Simulation summary

| Formula | Space group | Functional | Result |
|---|---|---|---|
| Hf3Fe8Sn | R3m | r²SCAN | Sn local moment -0.04 μB |
| Sr3CaSb2S | Immm | r2SCAN+rVV10 | hole effective mass along [001] 0.27 m0; effective hole mass parallel to b 1.1 m0; mh* (∥ a) 1.2 m0 |
| SrNi4As2 | R-3m | r²SCAN | hyperbolic spectral bandwidth Δ(ħω) 0.13 eV; average imaginary part of the interband relative permittivity (800–2500 nm) 29 |
| AgNiF2 | R-3m | r2SCAN+U+rVV10 | ħω_p 4.15 eV; root-mean-square Fermi velocity 11.9 ×10⁵ m/s; λ × ρ0 33.8 ×10⁻¹⁶ Ω m²; minimum plasma energy ħω_p 0.17 eV; max. plasma freq. 5.08 eV; figure of merit ρλ along the optimal transport axis 22.5 ×10⁻¹⁶ Ω m² |
| Cs3VO2S2 | Imm2 | r2SCAN+rVV10 | electron m* (∥ b) 2.2 m0; effective mass of electrons along the crystallographic a axis 5.0 m0; electron effective mass along the c axis 16 m0 |
| Ba2PaAs3 | C2/m | HSE06 | calculated minimum direct band gap 1.25 eV; calculated band gap including spin-orbit coupling 1.15 eV; calculated minimum direct band gap with spin-orbit coupling 1.21 eV |
| LaMg2Au2Zn2 | R-3m | r²SCAN | interband part of Im ε(ω) at a photon energy of 3 eV 8.6; interband part of Im ε(ω) at a photon energy of 5 eV 6.5 |
| SrAu3Al3 | P21/m | r²SCAN | R(450 nm) 52 %; R(550 nm) 56 %; R(633 nm) 66 %; R(650 nm) 67 % |
| KAu(SO4)2 | P-1 | r²SCAN | electron occupation of the 3p subshell per potassium atom 6.0; occupied K 3p band centre relative to the VBM -10.91 eV; electron occupation of the 5d subshell per gold atom 8.9; occupied Au 5d band centre relative to the VBM -3.47 eV; electron occupation of the 3p subshell per sulfur atom 1.3; occupied S 3p band centre relative to the VBM -6.18 eV |
| Sc2ZrZn3 | P4/mmm | r²SCAN | Js 0.058 T; degree of spin polarisation at the Fermi energy 6 % |
| LaSc3Ag4 | P4/mmm | r²SCAN | La-5d N(EF) per eV per La atom 0.97; La-4f N(EF) per eV per La atom 0.12; Sc-3d N(EF) per eV per Sc atom 0.99; Ag-4d N(EF) per eV per Ag atom 0.057 |
| Sc4SiN3 | P63/mmc | r²SCAN | ħω_p 3.36 eV; root-mean-square Fermi velocity 6.30 ×10⁵ m/s; λ × ρ0 28.5 ×10⁻¹⁶ Ω m²; minimum plasma energy ħω_p 1.57 eV; max. plasma freq. 3.96 eV; figure of merit ρλ along the optimal transport axis 20.8 ×10⁻¹⁶ Ω m² |
| FrK2I3 | P-3m1 | r2SCAN shifted to the HSE06 gap + SOC | refractive index in the long-wavelength limit 1.73; high-frequency dielectric constant ε∞ 3.01; index of refraction at 589 nm 1.77; long-wavelength birefringence 0.009; birefringence Δn at 589 nm 0.012; Abbe number 26 |
| C6H14N4S2 | P-1 | r2SCAN+rVV10 | single-crystal elastic constant C45 -1.8 GPa; single-crystal elastic constant C46 -2.2 GPa; single-crystal elastic constant C56 -0.7 GPa |
| Ag3NiCl8 | C2/m | HSE06 | calculated minimum direct band gap 1.11 eV |
| Ti2Ru5B4 | Pbam | r²SCAN | first-neighbor distance r(B–B) 1.75 Å; minimum Ru–B interatomic distance 2.12 Å; minimum Ti–Ru interatomic distance 2.62 Å |